r2SCAN+rVV10 gives Na(110) on BaO-ended BaZrO3(001) (cubic perovskite structure) an interlayer distance at the interface of 2.81 Å.
r2SCAN+rVV10 predicts that a film of TiTe2(0001) (P-3m1) on Ag2BaSnSe4(001) (I222) has a shortest distance across the interface of 3.06 Å and a dipole potential step across the interface of 0.193 eV.
r2SCAN+rVV10 with HSE06 band edges predicts that FeCo(110) (Pm-3m) on CsH(110) (Fm-3m) (remark: this method failed a lab check: a barrier's change between two metals on one substrate) has an n-type Schottky barrier height of 0.325 eV and a p-type Schottky barrier height of 2.90 eV.
r²SCAN gives ZnO an adhesion work on the Ag(001) surface (r2SCAN meta-GGA) of 0.91 J m-2, an interfacial energy with Ag(001) (r2SCAN) of 1.20 J m-2 and a wetting ratio with the silver (001) surface calculated using the r²SCAN meta-GGA of 0.45.